First-principles data

SevenNet-l3i5 (machine-learned potential) predicts that a Fe-on-Ni substitution (site 1 of 2) in tetragonal Ni₃AgAl₄ (No. 123) (substituted fraction x = 1/12) has a ΔE_sub of 0.25 eV. r2SCAN+D3(BJ) gives a Br-on-O substitution in rhombohedral LiNbO₃ (No. 161) (substituted fraction x = 1/24) a ΔE_sub of 5.02 eV. PET-OMat-S+D3(BJ) (machine-learned potential) predicts that Zn substituting for Mo in 2H-MoS2 (P63/mmc) (1 in 18) has a ΔE_sub of 4.46 eV. DFT-PBEsol gives a Li-on-Cu substitution in 2H-CuAlO₂ (substituted fraction x = 1/8) a ΔE_sub of -1.87 eV. DFT-PBEsol predicts that Au substituting for W in WAlO4 (Cmmm) (1 in 4) has a ΔE_sub of 6.30 eV. DFT-r2SCAN gives a Si-on-Sn substitution (site 1 of 2) in tetragonal SnGe (No. 115) (substituted fraction x = 1/16) a ΔE_sub of 0.16 eV. BEEF-vdW gives Bi substituting for Lu in M-type LuTaO4 (C2/c) (1 in 4) a ΔE_sub of 6.25 eV. SOGGA predicts that Ge substituting for Sb in CaZnSbH (R-3m) (1 in 8) has a ΔE_sub of 0.73 eV. DFT-r2SCAN predicts that a Si-on-Bi substitution in rhombohedral In₃Bi₃Se₈ (No. 166) (substituted fraction x = 1/6) has a ΔE_sub of 0.93 eV. r2SCAN+rVV10 gives a Sb-on-Hf substitution in tetragonal SrHfO₃ (substituted fraction x = 1/6) (remark: doubtful: it includes the strain energy of another functional's geometry) a ΔE_sub of 8.16 eV. DFT-PBEsol predicts that a Sb-on-Se substitution (site 1 of 5) in triclinic HfSSe (No. 1) (substituted fraction x = 1/10) (remark: doubtful: it includes the strain energy of another functional's geometry) has a ΔE_sub of 2.44 eV. DFT-PBEsol gives a La-on-Sr substitution in tetragonal SrPdAgSi₂ (No. 119) (substituted fraction x = 1/5) a ΔE_sub of -0.94 eV. MS2 gives an Ag-on-Pb substitution (site 5 of 6) in monoclinic Pb₆S₂Se₃Te (No. 6) (substituted fraction x = 1/12) (remark: doubtful: it includes the strain energy of another functional's geometry) a ΔE_sub of 1.65 eV. DFT (LDA) gives a Pt-on-Pd substitution (site 2 of 4) in tetragonal Pd₉Ni₂Te (No. 123) (substituted fraction x = 1/18) (remark: doubtful: it includes the strain energy of another functional's geometry) a ΔE_sub of -0.09 eV. WC predicts that Pd substituting for Pt (12-fold site) in SrPt3P (C2/m) (1 in 18) (remark: doubtful: it includes the strain energy of another functional's geometry) has a ΔE_sub of -0.03 eV. DFT-HSE06 predicts that a Cr-on-Mo substitution in tetragonal Ti₂MoPd (No. 123) (substituted fraction x = 1/8) has a ΔE_sub of 1.30 eV.